| Compound | Symmetry | Method | Density of states at the Fermi level [per eV per atom] |
|---|---|---|---|
| rhombohedral CeCm4N5 | No. 166 | DFT-r2SCAN | 0.20 |